Simulation summary

Within DFT (r2SCAN), RaFeCm₂S₅ in I4cm is found to have a total magnetic moment of 10 μB per formula unit and a J_s of 0.56 T.